When the (010) surface of Mg4Si2O7(OH)2·H2O in Imm2 is calculated with r²SCAN+rVV10, the surface energy is 1.05 J/m2.
We ran r2SCAN on La2WO5 in P4/m and found that its net moment is 0.00 μB/atom.
We ran HSE06 on Mn4Fe6O15 in C2/c and found that its net moment is 0.00 μB/atom.
We ran r²SCAN+rVV10 on La2CoSb3 in Ibca and found that its volume is 28.0 Å³/atom.